Computed values

gaseous AsH(NMe2), name: (dimethylamido)hydridoarsenic; binary-encounter-Bethe (BEB) theory on Hartree-Fock orbitals with an ωB97M-V threshold (remark: not checked against measurements); electron-impact ionisation rate coefficient for Maxwellian electrons at kT = 2 eV 7.7e-16 m³/s; electron-impact ionisation rate coefficient for Maxwellian electrons at kT = 3 eV 4.2e-15 m³/s; electron-impact ionisation rate coefficient for Maxwellian electrons at kT = 5 eV 2.1e-14 m³/s; electron-impact ionisation rate coefficient for Maxwellian electrons at kT = 10 eV 9.3e-14 m³/s
gaseous CH2C≡CH, name: propargyl radical; binary-encounter-Bethe (BEB) theory on Hartree-Fock orbitals with an ωB97M-V threshold (remark: not checked against measurements); electron-impact ionisation rate coefficient for Maxwellian electrons at kT = 2 eV 2.5e-16 m³/s; electron-impact ionisation rate coefficient for Maxwellian electrons at kT = 3 eV 1.7e-15 m³/s; electron-impact ionisation rate coefficient for Maxwellian electrons at kT = 5 eV 9.9e-15 m³/s; electron-impact ionisation rate coefficient for Maxwellian electrons at kT = 10 eV 4.8e-14 m³/s
gaseous WOCl4(AsH3), name: (arsine)tetrachlorooxotungsten; binary-encounter-Bethe (BEB) theory on Hartree-Fock orbitals with an ωB97M-V threshold (remark: not checked against measurements; Hartree-Fock's electronic state may differ from DFT's); electron-impact ionisation rate coefficient for Maxwellian electrons at kT = 2 eV 3e-16 m³/s; electron-impact ionisation rate coefficient for Maxwellian electrons at kT = 3 eV 3.1e-15 m³/s; electron-impact ionisation rate coefficient for Maxwellian electrons at kT = 5 eV 2.4e-14 m³/s; electron-impact ionisation rate coefficient for Maxwellian electrons at kT = 10 eV 1.4e-13 m³/s
gaseous Ru(PhEt)(cod), name: (1,5-cyclooctadiene)(ethylbenzene)ruthenium; binary-encounter-Bethe (BEB) theory on Hartree-Fock orbitals with an ωB97M-V threshold (remark: not checked against measurements; Hartree-Fock's electronic state may differ from DFT's); electron-impact ionisation rate coefficient for Maxwellian electrons at kT = 2 eV 2.1e-15 m³/s; electron-impact ionisation rate coefficient for Maxwellian electrons at kT = 3 eV 1.3e-14 m³/s; electron-impact ionisation rate coefficient for Maxwellian electrons at kT = 5 eV 6.7e-14 m³/s; electron-impact ionisation rate coefficient for Maxwellian electrons at kT = 10 eV 3.2e-13 m³/s
gaseous Ge(O)Me, name: methyloxogermanium; binary-encounter-Bethe (BEB) theory on Hartree-Fock orbitals with an ωB97M-V threshold (remark: not checked against measurements; its ionization threshold is unsure); electron-impact ionisation rate coefficient for Maxwellian electrons at kT = 2 eV 2.7e-16 m³/s; electron-impact ionisation rate coefficient for Maxwellian electrons at kT = 3 eV 1.9e-15 m³/s; electron-impact ionisation rate coefficient for Maxwellian electrons at kT = 5 eV 1.1e-14 m³/s; electron-impact ionisation rate coefficient for Maxwellian electrons at kT = 10 eV 5.3e-14 m³/s
gaseous FeH(CO), name: carbonylhydridoiron; binary-encounter-Bethe (BEB) theory on Hartree-Fock orbitals with an ωB97M-V threshold (remark: not checked against measurements; Hartree-Fock's electronic state may differ from DFT's); electron-impact ionisation rate coefficient for Maxwellian electrons at kT = 2 eV 2e-16 m³/s; electron-impact ionisation rate coefficient for Maxwellian electrons at kT = 3 eV 1.4e-15 m³/s; electron-impact ionisation rate coefficient for Maxwellian electrons at kT = 5 eV 8.4e-15 m³/s; electron-impact ionisation rate coefficient for Maxwellian electrons at kT = 10 eV 4.2e-14 m³/s
gaseous HfCl4(C2H4), name: tetrachloro(ethylene)hafnium; binary-encounter-Bethe (BEB) theory on Hartree-Fock orbitals with an ωB97M-V threshold (remark: not checked against measurements; Hartree-Fock's electronic state may differ from DFT's); electron-impact ionisation rate coefficient for Maxwellian electrons at kT = 2 eV 2.6e-16 m³/s; electron-impact ionisation rate coefficient for Maxwellian electrons at kT = 3 eV 2.8e-15 m³/s; electron-impact ionisation rate coefficient for Maxwellian electrons at kT = 5 eV 2.3e-14 m³/s; electron-impact ionisation rate coefficient for Maxwellian electrons at kT = 10 eV 1.3e-13 m³/s
gaseous Pd(CO)3, name: tricarbonylpalladium; binary-encounter-Bethe (BEB) theory on Hartree-Fock orbitals with an ωB97M-V threshold (remark: not checked against measurements; Hartree-Fock's electronic state may differ from DFT's); electron-impact ionisation rate coefficient for Maxwellian electrons at kT = 2 eV 3.4e-16 m³/s; electron-impact ionisation rate coefficient for Maxwellian electrons at kT = 3 eV 2.4e-15 m³/s; electron-impact ionisation rate coefficient for Maxwellian electrons at kT = 5 eV 1.5e-14 m³/s; electron-impact ionisation rate coefficient for Maxwellian electrons at kT = 10 eV 7.7e-14 m³/s
gaseous Se(SiMe3)F, name: fluoro(trimethylsilyl)selenium; binary-encounter-Bethe (BEB) theory on Hartree-Fock orbitals with an ωB97M-V threshold (remark: not checked against measurements); electron-impact ionisation rate coefficient for Maxwellian electrons at kT = 2 eV 4.6e-16 m³/s; electron-impact ionisation rate coefficient for Maxwellian electrons at kT = 3 eV 3.4e-15 m³/s; electron-impact ionisation rate coefficient for Maxwellian electrons at kT = 5 eV 2.1e-14 m³/s; electron-impact ionisation rate coefficient for Maxwellian electrons at kT = 10 eV 1.1e-13 m³/s
gaseous PO(OMe), name: methoxooxophosphorus; binary-encounter-Bethe (BEB) theory on Hartree-Fock orbitals with an ωB97M-V threshold (remark: not checked against measurements); electron-impact ionisation rate coefficient for Maxwellian electrons at kT = 2 eV 9.1e-17 m³/s; electron-impact ionisation rate coefficient for Maxwellian electrons at kT = 3 eV 9.3e-16 m³/s; electron-impact ionisation rate coefficient for Maxwellian electrons at kT = 5 eV 7.4e-15 m³/s; electron-impact ionisation rate coefficient for Maxwellian electrons at kT = 10 eV 4.6e-14 m³/s
gaseous V(O)H2, name: dihydridooxovanadium; binary-encounter-Bethe (BEB) theory on Hartree-Fock orbitals with an ωB97M-V threshold (remark: not checked against measurements; its ionization threshold is unsure; Hartree-Fock's electronic state may differ from DFT's); electron-impact ionisation rate coefficient for Maxwellian electrons at kT = 2 eV 2.1e-16 m³/s; electron-impact ionisation rate coefficient for Maxwellian electrons at kT = 3 eV 1.6e-15 m³/s; electron-impact ionisation rate coefficient for Maxwellian electrons at kT = 5 eV 9.4e-15 m³/s; electron-impact ionisation rate coefficient for Maxwellian electrons at kT = 10 eV 4.5e-14 m³/s
gaseous Rh(NO), name: nitrosylrhodium; binary-encounter-Bethe (BEB) theory on Hartree-Fock orbitals with an ωB97M-V threshold (remark: not checked against measurements; its ionization threshold is unsure; Hartree-Fock's electronic state may differ from DFT's); electron-impact ionisation rate coefficient for Maxwellian electrons at kT = 2 eV 5.4e-16 m³/s; electron-impact ionisation rate coefficient for Maxwellian electrons at kT = 3 eV 3.3e-15 m³/s; electron-impact ionisation rate coefficient for Maxwellian electrons at kT = 5 eV 1.7e-14 m³/s; electron-impact ionisation rate coefficient for Maxwellian electrons at kT = 10 eV 7.2e-14 m³/s
gaseous SbOBr, name: bromooxoantimony; binary-encounter-Bethe (BEB) theory on Hartree-Fock orbitals with an ωB97M-V threshold (remark: not checked against measurements); electron-impact ionisation rate coefficient for Maxwellian electrons at kT = 2 eV 2.5e-16 m³/s; electron-impact ionisation rate coefficient for Maxwellian electrons at kT = 3 eV 2.1e-15 m³/s; electron-impact ionisation rate coefficient for Maxwellian electrons at kT = 5 eV 1.4e-14 m³/s; electron-impact ionisation rate coefficient for Maxwellian electrons at kT = 10 eV 6.9e-14 m³/s
gaseous Si(SH)2, name: bis(sulfanyl)silicon; binary-encounter-Bethe (BEB) theory on Hartree-Fock orbitals with an ωB97M-V threshold (remark: not checked against measurements); electron-impact ionisation rate coefficient for Maxwellian electrons at kT = 2 eV 5.4e-16 m³/s; electron-impact ionisation rate coefficient for Maxwellian electrons at kT = 3 eV 3.8e-15 m³/s; electron-impact ionisation rate coefficient for Maxwellian electrons at kT = 5 eV 2.2e-14 m³/s; electron-impact ionisation rate coefficient for Maxwellian electrons at kT = 10 eV 9.7e-14 m³/s
gaseous SiMe(NC4H8), name: methyl(pyrrolidino)silicon; binary-encounter-Bethe (BEB) theory on Hartree-Fock orbitals with an ωB97M-V threshold (remark: not checked against measurements); electron-impact ionisation rate coefficient for Maxwellian electrons at kT = 2 eV 8.7e-16 m³/s; electron-impact ionisation rate coefficient for Maxwellian electrons at kT = 3 eV 5.3e-15 m³/s; electron-impact ionisation rate coefficient for Maxwellian electrons at kT = 5 eV 2.8e-14 m³/s; electron-impact ionisation rate coefficient for Maxwellian electrons at kT = 10 eV 1.3e-13 m³/s
gaseous Zr(NMe2)2(OH)2, name: bis(dimethylamido)dihydroxozirconium; binary-encounter-Bethe (BEB) theory on Hartree-Fock orbitals with an ωB97M-V threshold (remark: not checked against measurements; Hartree-Fock's electronic state may differ from DFT's); electron-impact ionisation rate coefficient for Maxwellian electrons at kT = 2 eV 7.5e-16 m³/s; electron-impact ionisation rate coefficient for Maxwellian electrons at kT = 3 eV 5e-15 m³/s; electron-impact ionisation rate coefficient for Maxwellian electrons at kT = 5 eV 2.9e-14 m³/s; electron-impact ionisation rate coefficient for Maxwellian electrons at kT = 10 eV 1.5e-13 m³/s